Calculated properties

| Compound | Space group | Case | Method | Remark | Result |
|---|---|---|---|---|---|
| Sr2ThMn2As4 | R-3m | - | r2SCAN | - | formation energy -1.23 eV per atom |
| Li$_{3}$YSb$_{2}$ | P-3m1, trigonal | - | HSE06 | - | formation energy -0.97 eV per atom |
| ScNiAl$_{5}$ | P4/mmm, tetragonal | - | PBEsol | - | resistivity at 300 K of a square wire 8 nm wide 20.1 μΩ cm |
| CaPtAs | P-6m2, hexagonal | - | r2SCAN | - | density 8.06 g/cm³; energy above competing phases 13 meV/atom; cohesive energy 4.68 eV/atom; states at Fermi level 0.41 per eV per atom |
| yttrium monobismuthide (YBi) | P6$_{3}$/mmc, hexagonal | - | PBEsol | - | phonon-limited resistivity at 300 K along the best direction 23.68 μΩ cm; ratio of the highest to the lowest resistivity by direction 1.43; phonon-limited resistivity at 77 K by Ziman's formula 4.77 μΩ cm; rise of the phonon-limited resistivity with temperature at 300 K 0.35 % per K; Drude lifetime of the electrons at 300 K 32.3 fs; plasma energy in PBEsol 2.40 eV |
| TlGaCl4 | I41/a | - | r2SCAN | - | density 3.87 g/cm³; energy above competing phases 6 meV/atom; cohesive energy 3.05 eV/atom |
| LiAlSi | P4/nmm, tetragonal | - | PBE | - | net magnetic moment 0.00 μB per atom |
| MgCu2-type YbPt$_{2}$ | - | - | r2SCAN+D4 | - | formation energy -1.12 eV per atom |
| CsRa$_{2}$LuS$_{4}$ | Cmmm, orthorhombic | - | r2SCAN+rVV10 | - | volume 31.6 Å³ per atom |
| PdSBrCl | P-1 | - | r2SCAN+rVV10 with independent particles and HSE06's gap, where absorption reaches 1 per μm | by direct transitions alone, 0.16 eV above the indirect gap | photon energy at which absorption reaches 1 per μm 2.49 eV |
| Sr$_{2}$Y$_{2}$P$_{3}$H | R-3m, rhombohedral | - | HSE06 | - | formation energy -1.34 eV per atom |
| HgZn$_{4}$Te$_{5}$ | I-4, tetragonal | temperature: 300, bands: hse06, carriers: electrons, doping: 19 | strained cells' levels (r2SCAN, without spin-orbit coupling) | - | electrons' deformation potential 6.9 eV |
| ZnGa2TiN4 | P3m1 | - | r2SCAN | - | net magnetic moment 0.00 μB per atom |
| KNbWO$_{6}$ | Ima2, orthorhombic | - | HSE06 | - | electronic permittivity 3.90; lowest optical vibration at Γ -37 cm⁻¹; highest vibration at Γ, with the longitudinal shift 1001 cm⁻¹; largest principal Born charge of Nb 10.89 e; largest principal refractive index 2.04 |
| Heusler LuNi$_{2}$Sn | Fm-3m, cubic | - | r2SCAN+rVV10 | - | mean absorption of a small sphere in water from 700 to 1350 nm 5.8 μm² per μm³; mean absorption of a small sphere in water from 400 to 700 nm 19.7 μm² per μm³ |
| copper disulphide (CuS$_{2}$) | R-3m, rhombohedral | - | r2SCAN+rVV10 | - | formation energy -0.17 eV per atom |